When monoclinic CoIrNi2Si6V2 (space group Pm, no. 6) (1 + 1 superlattice) is calculated with r2SCAN+rVV10, the E_f is -0.45 eV atom⁻¹.